First-principles data

Formula	Case	Theory	Remark	Result
reaction cyclo[CH2CH2CH2CH2CH2]* → cyclo[CH2CH2CH2CH2CH]* + H* on Si-terminated TiSi(210) (axes b < c < a)	-	rev-vdW-DF2	-	d(C–H) at the transition state for the bond being cleaved 1.73 Å; absolute value of the transition-state imaginary frequency, frozen slab 714 cm⁻¹; net Bader charge of the adsorbate at the transition state -0.60 e; zero-point energy correction to the forward activation energy -0.16 eV
amorphous In-Ga-O with In:Ga = 3:1	O atom (bonded to 4 In at 2.07 to 2.60 Å), defect-free, quenched sample 2	r2SCAN	such values missed their lab check; a learned potential made the glass; the sign means little, as η is near 1	NQCC C_Q for ¹⁷O 2.93 MHz; EFG asymmetry parameter η 0.99
H-Si(100) surface (2×1, 1 H on each dimer atom)	etch step (*Si)2(*SiH)SiH + H(g) → (*Si)2SiH2 + *SiH• (H• breaking the Si-Si dimer bond; biaxially strained by -2%), 1.14 nm² cell	r²SCAN+rVV10	-	new Si-H bond length in the product 1.49 Å
amorphous Si3N4 substrate covered with NH2 at 4.3 per nm² and NH at 4.3 per nm²	etch step (*N)3Si(NH2) + HF(g) + NH3(g) → (*N)2SiF(NH2) + *NH + NH3(g) (HF breaking the Si-N back bond, with NH3 as the proton's relay), at the Si that starts bonded to N at 1.72, N at 1.75, N at 1.77 and N at 1.77 Å, whose 1.77 Å bond breaks, 1.16 nm² cell	r²SCAN+rVV10	this method missed its lab check on barriers; its edge-sharing tetrahedra may be unusually reactive; one patch of a glass that a learned potential made; one site of one small amorphous model; the surface is metastable, as it has a lower form	Ea (from the adsorbed state) 2.01 eV; transition state energy ETS referenced to the free reactants 0.60 eV; reverse activation energy relative to the adsorbed products 2.20 eV
gaseous ZrCl(OH)3	name: chlorotrihydroxozirconium	ωB97M-V//ωB97X-D3(BJ)	-	Cl 3p AO contribution to the ionized MO (vertical ionization) 80 %; O 2p AO contribution to the ionized MO (vertical ionization) 18 %; r_rms of the orbital vacated on vertical ionisation 1.7 Å
elementary step *Ir(CH3C(O)CC(CH3)O)(acac) → *Ir(acac) + *CH3C(O)CC(CH3)O over Ir(211)	acac: acetylacetonate	RPBE//rev-vdW-DF2	-	forward barrier Ea,fwd, referenced to the adsorbed reactant 1.04 eV
aqueous-phase hydrolysis of the Si-Ge linkage by water in the Si(GeH3)F2-GeH3 cluster representing SiGe	3 further explicit waters, in pure water, associative path	r²SCAN-D4/SMD//B3LYP-D4	this method missed its lab check; ωB97M-V's barriers for Ge and SiGe are far above those from measured etch rates	Gibbs free energy of activation ΔG‡ at 25 °C for the greatest climb from the reactants or any previously reached minimum 56.5 kJ/mol; per-bond log10 TST rate (rate in s⁻¹) in water alone at T = 25 °C 2.9
CH3C* dissociation into CH3* and C* on W(110)	-	rev-vdW-DF2	not checked against measurements	reaction energy relative to isolated adsorbed species, without coadsorbate interactions 0.04 eV
freestanding (100)-oriented HfO2 thin film 4 cation layers thick, cut from the ferroelectric orthorhombic Pca2_1 phase	polar axis c, with 2 H2O taken up on each face per 25 Å² cell	HSE06 on r²SCAN+rVV10 geometries	not checked against measurements; sensitive to the arrangement of H; the k-mesh can miss a band edge	electron affinity measured from the bulk EC to the mean of the two surface vacuum levels 0.46 eV
a-In2O3	In atom (bonded to 6 O; 3.85 Å from the defect) at an O vacancy holding two H (charge 0; as two H on metals; the missing O was bonded to 4 In; nearest metals In at 2.0 Å, In at 2.1 Å, In at 2.9 Å, In at 3.2 Å and In at 3.6 Å)	r2SCAN	such values missed their lab check, which had only other elements; a learned potential made the glass; the structure isn't a minimum in HSE06; the sign means little, as η is near 1	indium-115 quadrupolar coupling C_Q -142 MHz; EFG asymmetry parameter η 0.99
clean α-Al2O3(0001)	C atom (in C2H5; bonded to 2 H and C, and to Al of the surface; one of 2 alike) of reacted AlEt3 (split into C2H5Al (on O) and 2 × C2H5 (on Al)), coverage 0.73 per nm²	PBEsol ΔSCF on r²SCAN+rVV10 geometries	its lab check passed, but had no case like this; other products may be lower	binding energy Eb of the carbon 1s level with respect to the vacuum level of the surface without adsorbates (calibrated to one measured line) 287.75 eV
B1 TaC	diffusion of the O_C-Vac_C complex, path: the lowest for long-range travel	RPBE	not checked against measurements	barrier height for migration 2.96 eV; volume of migration, defined as +∂Em/∂p 6.0 Å³; dE_m/dε for in-plane biaxial strain, (001) plane (ε > 0 in tension, min. over orientations) -241 meV/%; rate of change of the diffusion barrier with equibiaxial tensile strain in the (001) plane, highest value over orientations -125 meV/%; lower limit over orientations of the slope of hopping barrier versus tensile strain, uniaxial loading along [100] -138 meV/%; (∂Em/∂ε)_max over orientations, uniaxial stress along [100], tension positive -39 meV/%
amorphous SiO2 with 4.1×10¹⁴ OH/cm²	reaction O-H* + O-Si(nPr)Cl2* → (O)2Si(nPr)Cl* + HCl (later ligand exchange; following O-H* + Si(nPr)Cl3 → O-Si(nPr)Cl2* + HCl; the grafted Si is bonded to one O of the surface), 1.45 nm² cell	ωB97M-V//r²SCAN+rVV10	not checked against measurements; one patch of a glass that a learned potential made	energy of reaction to the separated products 0.54 eV; pre-desorption reaction energy (to adsorbed products) 0.27 eV; energy of desorption of the gaseous product 0.27 eV
free-standing TiO2 in the rutile structure (P42/mnm, (100) slab, thickness = 6 cation layers)	2×2 cell, with 2 × (O added as a peroxide) on each face per 54 Å² cell	one-shot HSE06 on r²SCAN+rVV10 orbitals and geometries	not checked against measurements; one-shot gaps come out too wide in this compound; the k-mesh can miss a band edge	electron affinity measured from the bulk EC to the mean of the two surface vacuum levels 4.61 eV
gaseous [GaH2(NMe2)]2	-	PBE0-D3(BJ)	-	molecular dipole moment 0.04 D; E_HOMO -7.15 eV; calculated HOMO-LUMO separation 6.88 eV; zero-point vibrational correction 513.0 kJ/mol; standard molar entropy S°_m(298 K) 457 J/(mol K); ω of the strongest IR band (harmonic) 1966 cm⁻¹
N adsorbed on clean Cu(111), coverage 13.7 nm⁻²	0.66 nm² cell	r²SCAN+rVV10	a rebuilt layer, which a real surface needn't reach	average Bader charge before modification on lifted surface Cu bonded to 2 added N -0.01 e; mean Bader charge after the modification, lifted surface Cu bonded to 2 N of the added atoms 0.57 e; mean Cu–Cu back-bond length before modification (intact bonds, lifted surface Cu bonded to 2 added N) 2.512 Å; mean interatomic distance r(Cu–Cu) in the intact back bonds once the surface is modified, for a lifted surface Cu with 2 added N attached 2.665 Å
Mo(110) (clean surface)	Mo(CO)6 adsorbed on a full inhibitor layer of butyl(dimethylamino)dimethylsilane (bound by SiMe2(nBu)(NMe2) → SiC8H20N* + ½ H2; 2.0 per nm²), less one molecule per cell,, 1.54 nm² cell	r²SCAN+rVV10	not checked against measurements	adsorption energy of the intact molecule, negative when bound -0.53 eV
bare Rh(111)	reaction MoF6 → MoF5* + F* (dissociative adsorption), 0.99 nm² cell	transition-state theory on rev-vdW-DF2//r²SCAN+rVV10	r2SCAN+rVV10 missed its lab check on barriers; its electronic state is in doubt; r2SCAN+rVV10's magnetism here may be an artefact	log10 of the rate in s⁻¹ per unoccupied site for gas-phase reactant at 1 Torr crossing the barrier at 400 °C 4.2; log10(k/s⁻¹) from the adsorbed state at 100 °C 6.1; log10(k/s⁻¹) from the adsorbed state at 200 °C 7.2; log10(k/s⁻¹) from the adsorbed state at 300 °C 8.0; log10(k/s⁻¹) from the adsorbed state at 400 °C 8.5
aqueous conversion of [RuO(HO2)2(O2)(H2O)] (trigonal bipyramidal, triplet, ligand bound by 3 O, protonated at O ×2) to [RuO(HO2)2(O2)] (trigonal bipyramidal, singlet, ligand bound by 4 O, protonated at O ×2)	balanced by liquid water; ligand, in any protonation state: peroxide	PBE0-D3(BJ)/SMD//B3LYP-D4 with no outer waters	not checked against measurements; a ligand is largely a radical, so the oxidation state is only formal	standard Gibbs energy change at 25 °C -2.9 kJ/mol
the reaction SiH3OC(CH3)(CHC(CH3)(O))* → acac* + SiH3* on Co/Si-terminated CoSi2(110)	acac: acetylacetonate	harmonic transition-state theory on r²SCAN+rVV10//rev-vdW-DF2	the same calculation in rev-vdW-DF2 missed its lab check on barriers; it probably has a faster way to split	common logarithm of the rate constant of the back reaction in s⁻¹ per site, at 300 °C and unit coverages -3.9; log10 of the reactive uptake coefficient per gas-surface collision at T = 300 °C 0.0
B-Ta2O5	point defect Si_O, on the 4e site with 2 Ta neighbours at a mean 1.91 Å	HSE06	not converged with the cell's size; a charge may not be stable; the host's gap is unsure	(+1/−2) transition level above the valence band 4.48 eV; (+1/−2) transition level below the conduction band 0.28 eV
the gas-phase ligand exchange TaBr5 + AlCl3 → TaBr4Cl + AlBrCl2	-	PW6B95-D3(BJ)//ωB97X-D3(BJ)	not checked against measurements	heat of reaction ΔH at 298 K -0.3 kJ/mol
unmodified (10-10) surface of B4-type (wurtzite) ZnO	ligand transfer O* + SO2Cl2 → O-SO2Cl* + Cl*, which hands Cl to a top Zn atom (originally bonded to 3 O), 1.34 nm² cell	RPBE//r²SCAN+rVV10	not checked against measurements	Ea from the adsorbed state 0.58 eV; apparent activation barrier relative to the separated reactants 0.75 eV; reverse reaction barrier 2.51 eV; Ea,overall (largest rise from any state to a later one) 0.75 eV
the gas-phase ion-pair formation e⁻ + CHBr3 → CBr3⁺ + H⁻ + e⁻	-	PBE0-D3(BJ)//ωB97X-D3(BJ)	not checked against measurements	thermochemical threshold Eth(0 K) 11.02 eV